formula  case  theory  number of adsorbate–surface bonds averaged over the molecules [per molecule]  average C(molecule)–Cu(surface) bond distance [Å]
bare Cu(111)  ordered monolayer of the alkyne C8H6 (R-C≡CH → RCC* + ½ H2, R = phenyl), 4.55 molecules per nm², 2 per cell  rev-vdW-DF2  3  2.03